First-principles data

HSE06-D3(BJ)//r2SCAN+rVV10 gives the etch step (*O)Si(OH)3 + H2O(g) + H2O(g) → *OH + H2O(g) + Si(OH)4(g) (H2O breaking the last Si-O back bond, with a second H2O as the proton's relay; once the site has reacted with 2 H2O) on α-quartz SiO2 (10-10) slab, vicinal silanol coverage 7.6 nm⁻² (lateral cell size: 1.31 nm²) (remark: r2SCAN+rVV10 missed its lab check on barriers; a higher saddle may lie on the way; other bonds change too) an intrinsic activation barrier (referenced to the adsorbed reactants) of 1.64 eV, a ΔE_TS vs. isolated reactants of 0.32 eV and a backward barrier from the surface-bound products of 1.14 eV.
HSE06-D3(BJ)//r2SCAN+rVV10 gives the etch step (*Si)(*SiH)2Si(CH3) + HF(g) → (*Si)(*SiH)SiF(CH3) + *SiH2 (HF breaking the Si-Si chain bond) on Si(110), with one H on each top Si atom (1.25 nm² cell) (remark: r2SCAN+rVV10 missed its lab check on barriers) an intrinsic activation barrier (referenced to the adsorbed reactants) of 2.24 eV, a ΔE_TS vs. isolated reactants of 2.07 eV and a backward activation energy E_a,b of 1.70 eV.
rev-vdW-DF2//r2SCAN+rVV10 predicts that the etch step (*Ge)(*GeH)2GeH + I(g) → (*Ge)(*GeH)2Ge• + HI(g) (I• taking H) on (110) surface of germanium with every outermost atom terminated by a single hydrogen atom (lateral cell size: 1.36 nm²) (remark: r2SCAN+rVV10 missed its lab check on barriers; a barrierless path may exist; a lower path may exist; no saddle was found; semilocal DFT tends to lower or remove radicals' barriers) has an intrinsic activation barrier (referenced to the adsorbed reactants) of 0.43 eV.